| Compound | Symmetry | Method | Result |
|---|---|---|---|
| Ti5TaGeSb | Pmm2 | r2SCAN meta-GGA | density 7.44 g/cm³; cohesive energy (E$_{coh}$) 5.10 eV atom⁻¹; electronic DOS g(E$_{F}$) 0.855 per eV per atom |
| NiAs-type BeTe | P6$_{3}$/mmc, No. 194 | r2SCAN meta-GGA | magnetic moment per atom 0.00 μB/atom |
| In$_{2}$Pd$_{4}$MgSi | P4/mmm, No. 123 | r2SCAN, from the optical spectrum | conduction-electron plasma energy 7.09 eV |
| PtY$_{4}$Te$_{3}$ | Pm-3m, No. 221 | GGA-PBEsol | heat of formation -1.21 eV atom⁻¹ |